Calculated properties

formula & symmetry & system & functional & remark & result \\
\hline
theta-CuAl2 & I4/mcm, #140 & (111) top surface, current along [10-1], single crystal with fully diffuse surfaces & r2SCAN + a Boltzmann size-effect model & not checked against measurements; its bulk resistivity comes from a calculation that missed its lab check & ρ(295 K) of a square wire, w = h = 5 nm 20.7 micro-ohm cm; ρ(295 K) of a square wire, w = h = 10 nm 12.9 micro-ohm cm; ρ(295 K) of a square wire, w = h = 20 nm 9.06 micro-ohm cm \\
Cl-doped amorphous In-Ga-O (one Cl_O, In:Ga = 1:5) & - & at an O site originally bonded to Ga at 1.91 Å, Ga at 2.06 Å, Ga at 2.07 Å, In at 2.33 Å & DD-PBE0 & a learned potential made the glass; not checked against measurements; one site in one model; includes a lasting rearrangement of the glass & energy change on filling the oxygen vacancy from ½Cl2 (charge 0 before and +1 after, Fermi level at the conduction band edge, negative if favourable) -1.30 eV; energy change on filling the oxygen vacancy from ½Cl2 (charge +2 before and +1 after, Fermi level at the conduction band edge, negative if favourable) -2.64 eV \\
WC & P-6m2, #187 & copper replacing tungsten & RPBE on r2SCAN geometries & not checked against measurements & defect formation energy of dissolved Cu, chemical potentials fixed by bulk Cu and bulk W 4.42 eV \\
free-standing brookite TiO2 nanosheet with (001) faces and 6 cation layers & - & indexed on a 9.2 × 5.4 × 5.1 Å cell, with 2 × (O replaced by NH) on each face per 50 Å² cell & r2SCAN on r2SCAN+rVV10 geometries & not checked against measurements; these methods wrongly put other TiO2 phases below rutile & energy relative to the bulk rutile (P42/mnm) phase and free NH3 and H2O at 0 K 437.5 meV per cation; energy of the bulk counterpart above bulk rutile (P42/mnm) -28.7 meV per cation \\
rutile TiO2 with 2 Al for Ti and 1 O vacancy in 8 formula units & - & lowest arrangement found, (101) film at 0% biaxial strain, space group Cm, the ideal rutile cell's axes & PBEsol & the same calculation in PBEsol on the r2SCAN+rVV10 structure missed its lab check & ε∞ along a 5.50; b-axis optical permittivity 5.51; ε∞ along c 6.46 \\
Cl2 adsorbed on amorphous SiO2 with 4.1 OH per nm² & - & coverage 0.69 per nm², intact & HSE06-D3//r2SCAN+rVV10 & the same calculation in r2SCAN+rVV10 missed its lab check; one small patch, and a learned potential made the glass; the surface is metastable, as it has a lower form & adsorption energy, defined as E(adsorbate/surface) − E(surface) − E(free adsorbate) -0.47 eV \\
polar Pca2₁ phase of Hf0.5Zr0.5O2 with 6.25 cat.% Ga and compensating vacancies on 1.56% of O sites & - & clamped to the polar phase's (001) plane at -1% biaxial strain, in its own lowest orientation, one quasi-random Hf15Zr15Ga2O63 cell & r²SCAN & not checked against measurements & shortest pseudocubic lattice parameter 4.988 angstrom; intermediate pseudocubic lattice constant 5.104 angstrom; long-axis lattice parameter of the pseudocubic cell 5.211 angstrom \\
gas-phase dissociative ionization e⁻ + AlH(NMe2)2 → Al(NMe2)2⁺ + H + 2 e⁻ & - & - & PBE0-D3(BJ)//ωB97X-D3(BJ) & not checked against measurements & 0 K thermochemical limit for the reaction 9.87 eV \\
dissociative attachment process e + ScCl3(AsH3) → Cl⁻ + ScCl2(AsH3) in the gas phase & - & - & ωB97M-V//ωB97X-D3(BJ) & not checked against measurements; unsure, as CCSD(T) disagrees & 0 K thermochemical limit for the reaction 1.58 eV \\
rutile cell of 8 TiO2 formula units in which hafnium replaces 6 of the titanium atoms & - & one quasi-random cell, stress-free, space group Cm, the ideal rutile cell's axes a ≤ b & r2SCAN+rVV10 & not checked against measurements; undoped rutile TiO2 comes out much too soft; includes local shifts around the defects & mean polar off-centring of titanium along the a axis 0.090 angstrom; average polar shift of Ti in the b direction 0.090 angstrom; average polar displacement of Ti along c 0.008 angstrom \\
gaseous InI2 & - & name: indium diiodide & ωB97X-D3(BJ) & - & ω_1 (harmonic, 3 modes in ascending order) 46 cm^-1; ω_2 (harmonic, 3 modes in ascending order) 183 cm^-1; ω_3 (harmonic, 3 modes in ascending order) 232 cm^-1 \\
cleavage of the RuH–F bond in gas-phase RuHF & - & - & B2GP-PLYP-D3(BJ)//ωB97X-D3(BJ) & not checked against measurements; a ground state's spin is unsure & bond dissociation energy at 0 K 4.37 eV \\
O vacancy with added NH near the interface of Si4O5N2 on Si(001) & - & 0.3 Å into the amorphous Si4O5N2 from interface 1 & HSE06 & one site in one model; not checked against measurements & passivation reaction energy (negative if exothermic) exchanging atoms with N2 molecules and H2 molecules (Fermi level at mid-gap of Si) -2.13 eV; passivation reaction energy (negative if exothermic) from NH3, releasing H2 (Fermi level at mid-gap of Si) -1.02 eV \\
amorphous mixed oxide of indium, gallium and zinc in the atomic proportions 3:1:2 & - & In atom (neighbours O at 2.19, 2.24, 2.24, 2.33 and 2.64 Å; H at 2.37 Å; nearest metal Ga at 2.86 Å; 2.2 Å from the defect) with the most spin in its sphere at an O vacancy holding one H (charge 0; as H on metal; the missing O was bonded to 2 In, 1 Ga and 1 Zn; nearest metals Zn at 1.9 Å, Ga at 2.0 Å, In at 2.1 Å, In at 2.2 Å and Ga at 3.7 Å) & r²SCAN & a learned potential made the glass; it may ionize in a larger cell; this form is never the stable one in HSE06 & s-projected atomic spin population (PAW sphere) 0.184 electrons; p-electron spin moment of the atom within its PAW sphere 0.063 electrons; d-orbital spin population in the atom's PAW sphere 0.002 electrons \\
a-GaZnO (Ga:Zn = 2:1) & - & nearest metal to an H on metal at interstitial H (charge -1) & HSE06 ΔSCF on r2SCAN geometries & not checked against measurements; a learned potential made the glass; without the cell's charged background, about 0.2 eV higher per unit of positive charge; most sites include a lasting rearrangement of the glass; most sites probably have a lower form & average Ga 2p binding energy shift for 4 sites occupied by Ga, with respect to the Ga average in the defect-free film -0.09 eV; Ga 2p BE shift vs. the defect-free film's Ga mean (lowest of 4 Ga sites) -0.47 eV; Ga 2p BE shift vs. the defect-free film's Ga mean (highest of 4 sites occupied by Ga) 0.19 eV \\
initially bare monoclinic ZrO2(-111), after adsorbing 6.8 HCl per nm² & - & removal of one surface atom as ZrCl4(g), 1.33 nm² cell & r2SCAN+rVV10 & not checked against measurements; a rebuilt layer, which a real surface needn't reach; an upper bound & minimum removal energy over the sites sampled, any ligands coming from the surface 5.18 eV \\
interstitial Ga atom in sp²-bonded a-BN & - & charge +3, Fermi level at mid-gap, mean over cells' lowest sites & DD-PBE0 on r2SCAN geometries & not checked against measurements; the glass is a bond-switching model; the glass settled further in some cells; charge or spin leaves the guest in some cells; an electronic state is unsure; this method may prefer other sites & E_sol (ref. free Ga atom) 0.95 eV \\
clean TiN(100) & - & reaction Ru(C6H6)(chd) → Ru(chd)* + C6H6* (Ru(C6H6)(chd) = (benzene)(1,3-cyclohexadiene)ruthenium) at a full inhibitor layer of aniline (bound by aniline → C6H6N* + ½ H2; 4.5 per nm²), less one molecule per cell,, 1.78 nm² cell & r2SCAN+rVV10 & not checked against measurements & energy change of reaction from isolated reactants to adsorbed products 0.26 eV \\
gaseous WH(SiH3)(CO)5 & - & - & ωB97X-D3(BJ) & - & electric dipole magnitude 0.84 D \\
gas-phase reaction CH2CHCHCH2 → CH2CHCHCH + H & - & - & a collision-limit estimate on r2SCAN-D4//PBE0-D3(BJ) with Lindemann falloff & not checked against measurements & decadic logarithm of the maximum rate coefficient in s⁻¹ at 300 °C in 100 Pa of N2 -23.4 \\
gaseous Zr(SMe)4 & - & name: tetrakis(methanethiolato)zirconium & ωB97M-V without VV10//ωB97X-D3(BJ) & - & permanent dipole moment (PDM) 0.04 D \\
Y3Ir & Pnma, #62 & r2SCAN structure, axes c < a < b & PBEsol & - & specific Sharvin conductance, (111) plane 0.227 ×10¹⁵ S/m² \\
amorphous mixed oxide of indium, gallium and zinc in the atomic proportions 2:1:1 & - & O atom (bonded to 1 Ga and 2 Zn at 1.82 to 2.00 Å), defect-free, quenched sample 1 & r2SCAN with semicore states & such values missed their lab check; a learned potential made the glass & C_Q (e²qQ/h) of ¹⁷O -4.71 MHz \\
ZrN & Fm-3m & free-standing 0.61 nm diameter [110] nanowire, 8 atoms per repeat, as Zr4N4, 300 K, current along the wire & RPBE on rescaled r2SCAN geometries & not checked against measurements & ballistic Landauer conductance at μ − EF = -0.2 eV 2.92 G₀; ballistic Landauer conductance at μ − EF = -0.1 eV 2.21 G₀; ballistic Landauer conductance at μ − EF = +0.1 eV 1.05 G₀; ballistic Landauer conductance at μ − EF = +0.2 eV 2.96 G₀ \\
WN & Pm-3m, #221 & V_N–H complex, H next to 4 W, including the vacancy's formation, H taken from H2 gas, removed N referred to the pure element & r2SCAN+rVV10 on rescaled r2SCAN geometries & not checked against measurements & E_sol (no ZPE) 2.21 eV; energy of dissolution (r2SCAN ZPVE included) 2.24 eV \\
unsupported w-GaN(11-20) film (P6_3mc, 10 cation layers) & - & with 4 H2O taken up on each face per 29 Å² cell & r2SCAN+rVV10 & not checked against measurements & energy relative to bulk wurtzite (P63mc) and isolated H2O at 0 K -279.1 meV per cation \\
diamond cubic Si & Fd-3m, #227 & substitutional iridium impurity, charge +1, no free-carrier scattering, 1e20 defects/cm³ & HSE06 (partly with r2SCAN force constants) + T-matrix and Boltzmann transport & the same calculation in r2SCAN missed its lab check on dopants that give free carriers; from a small supercell, whose images affect the defect strongly & relative reduction in κph (300 K) 65 %; increase in inverse thermal conductivity at room temperature 11 m K/kW \\
dissociation of adsorbed SiH3Cl into adsorbed SiH2Cl and H on W(110) & - & - & RPBE//rev-vdW-DF2 & it probably has a faster way to split & ETS − EIS, with the adsorbed reactant as initial state 0.02 eV; saddle-point energy with respect to the gaseous reactant -2.05 eV \\
gaseous B(SiCl3)Cl2⁺ & - & doublet, cation of: dichloro(trichlorosilyl)borane & ωB97X-D3(BJ) & - & ZPVE 0.337 eV; lowest harmonic vibrational frequency 13 cm^-1; highest harmonic vibrational frequency 1211 cm^-1 \\
orthorhombic Al-Ti compound Al$_2$Ti & #65 & off-center substitutional Cl at the Al site, Al(2d), setting with a < b & RPBE + defect scattering theory & not checked against measurements & Tr(Δρ0)/(3c) (c → 0) 35.7 μΩ cm per at.% \\
gas-phase dissociative electron attachment e⁻ + InMe(NH2)2 → In(NH2)2⁻ + CH3 & - & - & r2SCAN-D4//ωB97X-D3(BJ) & not checked against measurements & 0 K thermochemical limit for the reaction 0.70 eV \\
SrMg & Pm-3m, #221 & r2SCAN structure & r2SCAN + Boltzmann transport with a constant relaxation time & this method missed its lab check on Hall coefficients for a constant mean free path & ordinary low-field Hall coefficient RH at 295 K (negative for electrons) 1.30 ×10⁻¹⁰ m³/C \\